{"formula": "gas-phase reaction SiHBr3 → SiHBr2 + Br", "xc": "optB88-vdW//PBE0-D3(BJ)", "remark": "not checked against measurements", "reaction enthalpy at 298 K [kJ mol⁻¹]": 356.8}
{"formula": "Ir(CH2CHCH2)(CO)3 + Si2H6 → IrH(CO)3 + CH2CHCH2SiH2SiH3 (gas-phase ligand exchange)", "xc": "r²SCAN-D4//ωB97X-D3(BJ)", "remark": "not checked against measurements", "enthalpy of reaction at 298 K [kJ mol⁻¹]": 20.1}
{"formula": "gas-phase reaction CH3NCH2 → CH2N + CH3", "xc": "CCSD(T)//PBE0-D3(BJ)", "reaction enthalpy at 298 K [kJ mol⁻¹]": 300.6}
{"formula": "gas-phase reaction Ti(NMe2)4 + H2S → Ti(NMe2)3(SH) + HNMe2", "xc": "r²SCAN-D4//PBE0-D3(BJ)", "remark": "not checked against measurements", "reaction enthalpy at 298 K [kJ mol⁻¹]": -38.5}
{"formula": "gas-phase reaction Al(CH3)2I → Al(CH3)2 + I", "xc": "optB88-vdW//PBE0-D3(BJ)", "remark": "not checked against measurements", "reaction enthalpy at 298 K [kJ mol⁻¹]": 343.0}
{"formula": "vapor-phase conversion of Pt(CH3)2 into PtH(CH3O)(CH3)2 via CH3OH oxidative addition", "xc": "CCSD(T)//ωB97X-D3(BJ)", "remark": "the same calculation in ωB97M-V missed its lab check on transition metals' reaction enthalpies", "enthalpy of reaction at 298 K [kJ mol⁻¹]": -11.3}
{"formula": "the gas-phase reaction WHBr4 → WBr3 + HBr", "xc": "ωB97M-V//PBE0-D3(BJ)", "remark": "not checked against measurements", "reaction enthalpy at 298 K [kJ mol⁻¹]": 121.4, "reaction Gibbs energy, ΔrG, at T = 298 K and p = 1 bar [kJ mol⁻¹]": 77, "reaction Gibbs energy, ΔrG, at T = 500 K and p = 1 bar [kJ mol⁻¹]": 46, "reaction Gibbs energy, ΔrG, at T = 700 K and p = 1 bar [kJ mol⁻¹]": 15}
{"formula": "the gas-phase insertion CuCl + SiCl2 → Cu(SiCl3)", "xc": "PW6B95-D3(BJ)//ωB97X-D3(BJ)", "remark": "the same calculation in ωB97M-V missed its lab check on transition metals' reaction enthalpies", "enthalpy of reaction at 298 K [kJ mol⁻¹]": -182.2}
{"formula": "gas-phase reaction Al(C2H5)Br2 → Al(CH2)Br2 + CH3", "xc": "optB88-vdW//PBE0-D3(BJ)", "remark": "not checked against measurements", "reaction enthalpy at 298 K [kJ mol⁻¹]": 338.2}
{"formula": "the gas-phase reaction CH3C(CH2)CCH → CH2CCCH + CH3", "xc": "r²SCAN+rVV10//PBE0-D3(BJ)", "reaction enthalpy at 298 K [kJ mol⁻¹]": 331.8}
{"formula": "gas-phase reaction Al(CH3CH(CH2)CH3)2(EtCp) → Al(CH3CH(CH2)CH3)2 + EtCp", "xc": "RPBE//PBE0-D3(BJ)", "remark": "not checked against measurements", "reaction enthalpy at 298 K [kJ mol⁻¹]": 249.6}
{"formula": "the gas-phase reaction Si(CH3)3(OC(CF3)(CHC(CF3)(O))) → Si(CH3)2(OC(CF3)(CHC(CF3)(O))) + CH3", "xc": "ωB97M-V//PBE0-D3(BJ)", "reaction enthalpy at 298 K [kJ mol⁻¹]": 152.2}